HSE06 hybrid DFT predicts that K$_3$VS$_4$ [#217] has a calculated minimum direct band gap of 2.46 eV.

HSE06 hybrid DFT gives BaO [P4/nmm] a calculated minimum direct band gap of 4.65 eV, a mass per unit volume of 6.06 g/cm³ and a formation energy ΔE$_{cp}$ relative to the most competing phases of 123 meV/atom. Experimentally, BaO (NaCl type, Fm-3m) has a smallest direct gap of 3.98 eV (single crystal, 2 K, direct gap at X point). Experimentally, BaO (cubic, Fm-3m) has a density of 5.992 g/cm³ (single crystal, 298 K).